Sc4MgAg3 (Pmmm) | r2SCAN | width of hyperbolic range 0.00 eV | mean interband ε2 from 800 to 2500 nm 25
tetragonal Rb2AgCaF6 (No. 123) | HSE06 | sizes of the largest moments within atomic spheres (Ag) 0.62 μB
KAuPSeS2 (C2/m) | r2SCAN+rVV10 | mean Bader charge (K) 0.84 e | mean Bader charge (Au) 0.11 e | mean Bader charge (P) 0.86 e | mean Bader charge (Se) -0.51 e | mean Bader charge (S) -0.65 e
Ag2CdGeTe3Se (Cm) | HSE06 | calculated least direct gap 0.64 eV | calculated band gap with spin-orbit coupling 0.47 eV | calculated least direct gap with spin-orbit coupling 0.48 eV
triclinic TlC3H2Se (No. 2) | r2SCAN | hole mass (at 5° from a) 0.39 m_e | hole mass (at 6° from the normal to the ac plane) 2.5 m_e | hole mass (at 4° from c) 3.6 m_e
orthorhombic Y4ZnSi3 (No. 25) | r2SCAN | elastic constant (C11) 167 GPa | elastic constant (C12) 58.5 GPa | elastic constant (C13) 30.9 GPa | elastic constant (C22) 142 GPa | elastic constant (C23) 49.5 GPa | elastic constant (C33) 172 GPa
tetragonal Ag6GaAl (No. 123) | r2SCAN | volume 16.8 Å³ per atom
orthorhombic La2YAl2 (No. 71) | r2SCAN | colour CIELAB (L*) 80 | colour CIELAB (a*) 1 | colour CIELAB (b*) 1 | colour CIELAB (C*) 1
Tl2U3SbO12 (C2/m) | r2SCAN+U | electron effective mass 31.00 electron masses
C5H11CoNO7S (P21) | r2SCAN+rVV10 | electron density of states mass 18 m_e | effective density of conduction states at 300 K 1.9e+21 per cm³ | distance to the next conduction band of its spin 0.00 eV | distance to the conduction bottom of the other spin 1.29 eV | hole density of states mass 22 m_e | effective density of valence states at 300 K 2.6e+21 per cm³
ZrCoRu2C (P4/mmm) | r2SCAN | nearest neighbours (Co–C) 1.93 Å | nearest neighbours (Ru–C) 2.04 Å | nearest neighbours (Zr–Ru) 2.81 Å
monoclinic RhNbO4 (No. 13) | r2SCAN | formation energy -2.05 eV per atom
hexagonal Cs2CeGe3O9 (No. 176) | r2SCAN | electrons per atom (filled shells, Ge 4s) 0.6 | band centre from the valence band top (filled shells, Ge 4s) -6.65 eV | electrons per atom (filled shells, Ge 4p) 1.0 | band centre from the valence band top (filled shells, Ge 4p) -3.48 eV | electrons per atom (filled shells, O 2p) 5.0 | band centre from the valence band top (filled shells, O 2p) -1.62 eV
trigonal Eu3P6O6N8 (No. 147) | r2SCAN | volume 12.1 Å³ per atom
HfPd5In4 (P4/mmm) | r2SCAN | interband ε2 (3 eV) 9.9 | interband ε2 (5 eV) 9.0
monoclinic RbScAs2O7 (No. 14) | r2SCAN shifted to the HSE06 gap | refractive index at 589 nm (at 12° from a) 1.68 | refractive index at 589 nm (along b) 1.69 | refractive index at 589 nm (at 29° from c) 1.71
triclinic Na2AgCuBr6 (No. 1) | HSE06 | calculated least direct gap 0.56 eV
tetragonal CsK3S2 (No. 115) | r2SCAN+rVV10 shifted to the HSE06 gap | onset of direct absorption at 1 per μm 3.51 eV | calculated onset above band gap 0.57 eV | onset of direct absorption at 10 per μm 4.02 eV | direct absorption at 589 nm 0.00 per μm | efficiency of an ideal solar cell 0.5 μm thick by direct absorption 1.1 %
tetragonal Y3Rh2Ga (No. 123) | r2SCAN | permittivity at 633 nm (ε1) -3.6 | permittivity at 633 nm (ε2) 12
orthorhombic Hf3S (No. 63) | r2SCAN | states at the Fermi level per eV per atom of its element (Hf 5d) 0.72 | states at the Fermi level per eV per atom of its element (S 3p) 0.043
rhombohedral RbBrF2 (No. 166) | r2SCAN | nearest neighbours (Br–F) 1.98 Å | nearest neighbours (Rb–F) 2.83 Å
Eu2I3Br (P3m1) | r2SCAN+rVV10 | elastic constant (C11) 27.8 GPa | elastic constant (C12) 9.4 GPa | elastic constant (C13) 9.2 GPa | elastic constant (C33) 17.1 GPa | elastic constant (C44) 6.2 GPa | elastic constant (C14) -0.1 GPa
hexagonal LaAg5 (No. 191) | r2SCAN | volume 21.2 Å³ per atom
RaCmCl5 (C2/c) | r2SCAN+rVV10 | mean Bader basin volume (Ra) 29.5 Å³ | mean Bader basin volume (Cm) 18.4 Å³ | mean Bader basin volume (Cl) 28.1 Å³
belloite (Cu(OH)Cl) | r2SCAN+rVV10 | elastic constant (C11) 63.4 GPa | elastic constant (C12) 32.9 GPa | elastic constant (C13) 42.0 GPa | elastic constant (C22) 98.4 GPa | elastic constant (C23) 41.8 GPa | elastic constant (C33) 81.2 GPa
tetragonal Pd8In (No. 139) | r2SCAN | shear modulus 48.3 GPa | Young's modulus 133 GPa | Poisson ratio 0.37 | density 11.6 g/cm³ | hydrostatic bulk modulus 176 GPa | universal anisotropy index 1.7
monoclinic Y6GeAs2Te3 (No. 12) | r2SCAN+rVV10 | colour CIELAB (L*) 63 | colour CIELAB (a*) 3 | colour CIELAB (b*) -2 | colour CIELAB (C*) 3
rhombohedral CaHgAl2Br8 (No. 148) | r2SCAN+rVV10 | volume 31.6 Å³ per atom
tetragonal NbPd8 (No. 139) | r2SCAN | nearest neighbours (Pd–Pd) 2.72 Å | nearest neighbours (Nb–Pd) 2.73 Å
monoclinic KTlAgF6 (No. 5) | HSE06 | calculated least direct gap 3.07 eV | calculated band gap with spin-orbit coupling 3.03 eV
orthorhombic ScIrAl2 (No. 63) | r2SCAN | interband ε2 (3 eV) 13 | interband ε2 (5 eV) 7.8
cubic Ce6Mg23As (No. 225) | r2SCAN | permittivity at 633 nm (ε1) -7.2 | permittivity at 633 nm (ε2) 17